Calculated properties

At the GGA-PBEsol level, a vanadium-for-Pt substitution in fluorite-type PtSn2 (Fm-3m) (1 out of 8) (remark: doubtful) shows a substitution energy of 1.95 eV.
At the PBEsol+DMFT level, Ba3Ru2O8 (R-3m) shows a largest lasting moment of a d shell in the paramagnet of 0.706 μB and a largest instantaneous moment of a d shell of 1.560 μB.
At the GGA-PBEsol level, BaSr2Bi2 (P-3m1) shows a formation energy of -0.93 eV/atom.
According to AM05, In substituting for Au in NbAu2 (P6/mmm) (1 in 18) (remark: doubtful: it includes the strain energy of another functional's geometry) has a substitution energy of 0.75 eV.
According to GGA-PBEsol, a Ti_V center in S4V3 (P63/m) (1 out of 12) has a substitution energy of -0.98 eV.
At the GGA-PBEsol level, a Ga_Ir center in L10 IrV (P4/mmm) (12.5% Ga doping) shows a density of states within about 0.4 eV of the Fermi level of 0.920 states/eV per atom.
According to GGA-PBEsol, CHfSZr(11-20) surface (R3m) (t_film = 5.0 Å) has a density of states within about 0.2 eV of the Fermi level of 0.606 states/eV per atom.
At the TM level, a Ge_Bi center in BiMg3Rh3 (R-3m) (1 out of 4) shows a density of states within about 0.4 eV of the Fermi level of 0.378 states/eV per atom.